Calculated properties

Compound & Space group & Case & Method & Remark & Result \\
\hline
Ru₆IrAg & P4/mmm, no. 123 & neutral Ir-on-Ag antisite defect, 32-atom supercell, referenced to the pure elements & PET-OMat-S (machine-learned potential) & - & formation energy -2.31 eV \\
γ-CaSO₄ & P6₄22, no. 181 & Ta-on-S substitution, on 1 of 6 sublattice sites & AM05 & - & total spin moment per cell 1 μB; largest atomic spin magnetic moment 0.139 μB \\
Cs₂Po₅ & C2/m, no. 12 & (001) face, 10.6 Å thick & HSEsol & - & E_vac − E_CBM 2.86 eV \\
Mo₂IrRh₅ & Amm2, no. 38 & neutral Rh-on-Ir antisite defect, supercell size: 32 atoms & r2SCAN+SOC & - & near-Fermi-level density of states (DOS, window half-width ≈ 0.4 eV) 0.767 states/eV per atom \\
Mn₅Si₃ & P6₃/mcm, no. 193 & - & PBEsol+DMFT & - & largest long-lived d-shell local moment in the paramagnetic state 0.953 μB; maximum short-time (τ = 0) d-shell moment 2.159 μB \\
V₄C₂PS & P6̄m2, no. 187 & (112̄0) face, 4.6 Å thick & HSE06 hybrid DFT & doubtful: it includes the strain energy of another functional's geometry & surface energy per unit area 2.22 J m-2 \\
Fe₄PdNi₅ & Pmmm, no. 47 & - & DFT (PBEsol) & - & incompressibility 212 GPa \\
Nb₄Pd₄SiGe₃ & Pm, no. 6 & - & PET-OMat-S (machine-learned potential) & - & transverse wave speed c_T in a polycrystalline solid 2.804 km/s; Debye temperature from elastic constants 371.5 K \\
CrIrGa₂ & Fm3̄m, no. 225 & (110) face, 10.7 Å thick & DFT (PBEsol) & - & mean nearest-neighbour distance 2.564 Å; height difference between the highest and lowest nuclei in the film 8.991 Å; min. internuclear distance 2.504 Å \\
YGe₂TaO₈ & I4̄m2, no. 119 & - & TM & - & energy at which optical absorption first reaches 10 per micrometre 4.195 eV; reflectance at 589 nm 13.89 %; 589 nm refractive index 2.188; optical extinction coefficient at a wavelength of 589 nm 0.000; 193 nm refractive index 2.268; optical extinction coefficient at a wavelength of 193 nm 0.890 \\
Pd6Ag2B & Fm-3m & (111) surface, 13.9 Å film & HSE12s & doubtful: it includes the strain energy of another functional's geometry & surface energy per unit area 1.03 J m-2 \\
KIO₃ & R3c, no. 161 & Cd-on-K substitution, on 1 of 6 sublattice sites & PET-OMat-S (machine-learned potential) & - & substitutional energy 2.40 eV \\
ScAl3N4 & Amm2 & C substituting for N (next to 4 Al), 1 in 32 & r2SCAN meta-GGA & - & total spin moment per cell 1 μB; largest atomic spin magnetic moment 0.455 μB \\
Y₄Au₂MgGa & C2/m, no. 12 & - & r2SCAN meta-GGA & - & near-Fermi-level density of states (DOS, window half-width ≈ 0.4 eV) 0.762 states/eV per atom \\
Mo3GaSe3 & P63/m & Al substituting for Ga, 1 in 4 & r2SCAN meta-GGA & - & substitutional energy 0.75 eV \\
Ca2CrSbO6 & P21/c & - & DFT (PBEsol) & - & Debye temperature from elastic constants 622.4 K \\
WO₂Cl₂ & - & S-on-Cl substitution in a sheet, 25% S doping & HSE06 hybrid DFT & doubtful & theoretical width of the largest electronic gap close to E_F 1.315 eV \\
Sc₂SbAsSTe₅ & - & 2D slab & DFT-LDA & - & theoretical E_gap 0.18 eV \\
InSbSe & Pm, no. 6 & 2D slab, 4 layers thick & HISS & - & theoretical E_gap 0.82 eV \\
PrCrO₄ & I4₁/amd, no. 141 & (110) face, 7.7 Å thick & DFT (PBEsol) & - & near-Fermi-level density of states (DOS, window half-width ≈ 0.2 eV) 1.244 states/eV per atom; spin polarization near the Fermi level 99.99 %; largest atomic spin magnetic moment 1.831 μB \\
Zr₂MoSi₆ & C222, no. 21 & (001) face, 13.4 Å thick & HSE06 hybrid DFT & - & near-Fermi-level density of states (DOS, window half-width ≈ 0.2 eV) 0.285 states/eV per atom \\
MnFe₅Co₂ & I4/mmm, no. 139 & neutral B interstitial, supercell size: 32 atoms & BEEF-vdW & - & near-Fermi-level density of states (DOS, window half-width ≈ 0.4 eV) 0.834 states/eV per atom; spin polarization near the Fermi level 0.80 %; total spin moment per cell 72.17 μB; largest atomic spin magnetic moment 2.554 μB \\
SrPd₂InSi & P4/nmm, no. 129 & (100) face, 8.7 Å thick & r2SCAN meta-GGA & - & mean nearest-neighbour distance 2.622 Å; height difference between the highest and lowest nuclei in the film 6.854 Å; min. internuclear distance 2.356 Å \\
LaPt₂ZnSi & P4/nmm, no. 129 & (100) face, 8.4 Å thick & vdW-DF2 & - & workfunction 4.04 eV \\
IrAl₂O₆ & P4₂/mnm, no. 136 & neutral Al-on-Ir antisite defect, 36-atom supercell, referenced to the pure elements & DFT (PBEsol) & - & formation energy -2.95 eV \\
YAuSi & P6̄m2, no. 187 & (112̄0) face, 8.5 Å thick & DFT-LDA & - & workfunction 4.21 eV \\
CaAg₂Ga & R3̄m, no. 166 & (112̄0) face, 11.3 Å thick & HSE06 hybrid DFT & - & near-Fermi-level density of states (DOS, window half-width ≈ 0.2 eV) 0.468 states/eV per atom \\
Ta₄V₂C₃ & P3m1, no. 156 & neutral vacant Ta site (site 2 of 4), supercell size: 36 atoms & HSE06 hybrid DFT & - & near-Fermi-level density of states (DOS, window half-width ≈ 0.4 eV) 0.307 states/eV per atom \\
Hf₄VN₄ & I4/m, no. 87 & (100) face, 13.8 Å thick & DFT (PBEsol) & - & mean nearest-neighbour distance 2.115 Å; height difference between the highest and lowest nuclei in the film 13.22 Å; min. internuclear distance 1.926 Å \\
In₈Sn₃ & C2/m, no. 12 & (110) face, 8.7 Å thick & WC & - & workfunction 3.78 eV \\
Ta6NbWC4N4 & Fmm2 & - & HSE06 hybrid DFT & - & theoretical E_gap 0.00 eV \\
Y₂Cu₃Si & Pmm2, no. 25 & - & DFT (PBEsol) & - & near-Fermi-level density of states (DOS, window half-width ≈ 0.4 eV) 0.583 states/eV per atom \\